Computed values

cubic GeTe(111)/hexagonal MoTe2(0001) heterostructure, coincidence cell 2
functional: r2SCAN+rVV10 with HSE06 band edges
valence band lineup (GeTe measured from MoTe2): 0.895 eV
conduction band lineup (GeTe measured from MoTe2): -0.0317 eV

Li(100)/TaN(10-10) (P-6m2) interface, coincidence cell 3
functional: r2SCAN+rVV10
work of separation: 1.77 J m⁻²
shortest interatomic distance across the interface: 1.90 Å
CPD: -2.40 eV

AlGaN2(100) [wurtzite (11-20)]/Cu3VS4(110) heterostructure, coincidence cell 2
functional: r2SCAN+rVV10 with HSE06 band edges
valence band lineup (AlGaN2 measured from Cu3VS4): -0.980 eV
conduction band lineup (AlGaN2 measured from Cu3VS4): 1.41 eV

zircon-type YVO4(110)–Ga(010) interface
functional: r2SCAN+rVV10
interface spacing: 1.54 Å

MgO(100)/ZrGeO4(001) heterostructure
functional: r2SCAN+rVV10 with HSE06 band edges
valence band lineup (MgO measured from ZrGeO4): 0.757 eV
conduction band lineup (MgO measured from ZrGeO4): 1.63 eV

CoAl(110)/BaO(100) stack
functional: r2SCAN+rVV10 with HSE06 band edges
remark: this method failed a lab check: a barrier's change between two metals on one substrate
n-type barrier height: 2.35 eV
p-type barrier height: 0.873 eV

CaHI(001)/TiO2(100) (P42/mnm) interface
functional: r2SCAN+rVV10
work of separation: 0.180 J m⁻²
shortest interatomic distance across the interface: 3.17 Å
interfacial dipole shift: 0.116 eV

IrSi(010)/BaPdS2(110) stack
functional: r2SCAN+rVV10 with HSE06 band edges
remark: this method failed a lab check: a barrier's change between two metals on one substrate
n-type barrier height: -0.0709 eV
p-type barrier height: 1.27 eV